First-principles data

formula	space group	case	functional	remark	result
Ta2VMoC4	R3m	-	GGA-PBEsol	-	lowest zone-centre optic mode frequency (negative when imaginary) 79.82 cm⁻¹
Ti3Mn2Fe	P4/mmm	+3% equibiaxial strain in (001)	GAM	doubtful	lowest zone-centre optic mode frequency (negative when imaginary) 100.4 cm⁻¹
KLiAg3NBr2	R3m	-	r2SCAN meta-GGA	-	E_form -0.37 eV per atom
Sc3VO4Br4	Fmm2	under an applied pressure of 1.5 GPa	vdW-DF	-	net magnetization 0.17 Bohr magnetons per atom
ZrTiAu	Imma	lattice parameters set to ZrTiIr values	PBEsol+DMFT	-	long-time d-shell moment in the paramagnet (maximum over sites) 0.239 μ_B; max. d-shell μ_inst 1.657 μ_B; m*/m_band 1.117
RbNaTa2O6	Fm-3m	-	GGA-PBEsol	-	electron effective mass m* 0.39 m_0
Sn2Nb2O7	C2/m	-	HSE06 hybrid DFT	-	E_form -2.12 eV per atom
Ba2Rh4Ga2AsP	Amm2	-	r2SCAN+D3(BJ)-ATM+SOC	-	average volume per atom 20.7 Å³ per atom